DFT results

r2SCAN meta-GGA predicts that Ba2H3I (space group P-3m1) has a magnitude of CQ(I) of 104 MHz and a frequency of the uppermost I NQR line of 31.3 MHz.
r2SCAN meta-GGA predicts that PtAlTaO₆ (space group P4₂nm, #102) has a magnitude of CQ(Ta) of 964 MHz and a frequency of the uppermost Ta NQR line of 199 MHz.
r2SCAN meta-GGA gives Rb₃TiOF₅ (space group I4mm, #107) a magnitude of CQ(O) of 1.95 MHz and a frequency of the uppermost O NQR line of 0.585 MHz.
r2SCAN meta-GGA predicts that La2MgRh4Bi3 (space group P-4m2) has a magnitude of CQ(Mg) of 0.819 MHz and a frequency of the uppermost Mg NQR line of 0.246 MHz.
r2SCAN meta-GGA predicts that Mo₃Cr₃Si₂ (space group R32, #155) has a magnitude of CQ(Cr) of 1.19 MHz, a frequency of the uppermost Cr NQR line of 0.598 MHz, a Vzz at the Si nucleus of 0.07 ×10²¹ V/m² and an EFG asymmetry (Si) of 0.40.
r2SCAN+rVV10 gives KAg₃Cl₄ (space group I4̄2m, #121) a magnitude of CQ(Cl) of 15.4 MHz and a frequency of the uppermost Cl NQR line of 8.69 MHz.
r2SCAN meta-GGA gives HfNbRu₂ (space group P4/mmm, #123) a magnitude of CQ(Nb) of 1.00 MHz, a frequency of the uppermost Nb NQR line of 0.167 MHz, a Vzz at the Ru nucleus of 1.75 ×10²¹ V/m², an EFG asymmetry (Ru) of 0.00, a magnitude of CQ(Ru) of 19.5 MHz and a frequency of the uppermost Ru NQR line of 5.85 MHz.
r2SCAN+U predicts that CaMn₂O₄ (space group P1̄, #2) has a magnitude of CQ(Mn) of 17.0 MHz and a frequency of the uppermost Mn NQR line of 4.82 MHz.